First-principles data

Compound, System, Theory, Remark, Result
α-quartz SiO2(0001) with 9.7 geminal silanols per nm² and an OH-for-F exchange density of 6.3 nm⁻², "one impact of a neutral 50 eV Ar atom, incident along the normal, aimed at a point 0.1 Å from the highest Si atom, on a line that passes 1.10 Å from F 0.1 Å above the top and 1.50 Å from O 0.4 Å below the top, slab at 0 K, at the moment of the greatest force on the projectile", r²SCAN molecular dynamics, "one trajectory, not a mean", force on the bombarding species 53.9 eV/Å; projectile–nearest Si distance 1.48 Å; projectile depth below the topmost host atom (negative if above) -0.30 Å; projectile KE 12.58 eV
"initially bare Cu(111), after adding 9.1 Cl per nm²", "one impact of a neutral 35 eV Ar atom, incident along the normal, aimed at a point 0.1 Å from the middle of the widest gap between the top atoms, on a line that passes 0.09 Å from Cu 0.5 Å below the top and 1.39 Å from Cu 2.5 Å below the top, slab at 0 K, at the moment of the greatest force on the projectile", r²SCAN molecular dynamics, "one trajectory, not a mean", force on the bombarding species 98.2 eV/Å; projectile–nearest Cu distance 1.30 Å; projectile depth below the topmost host atom (negative if above) -0.71 Å; projectile KE 5.60 eV